Calculated properties

crystal & space group & functional & remark & maximum local magnetic moment [Bohr magnetons] & spontaneous magnetization [T] & abs((N_↑ − N_↓)/(N_↑ + N_↓)) at E$_{F}$ [%] & energy of the lowest non-ferromagnetic order relative to the ferromagnetic state [meV per magnetic atom] \\
\hline
CsPd3PbTe2 & R-3m & DFT-r2SCAN & the magnetic order is undecided & 0.20 & 0.04 & 4 & 1 \\
YScAl & No. 62 & DFT-r2SCAN & the magnetic order is undecided & 0.15 & 0.00 & 0.0 & -2 \\